Calculated properties

At the r²SCAN level, ordered AuGa0.5Al0.5 (P2_1/m, No. 11) shows a volume per atom of 17.5 Å3/atom.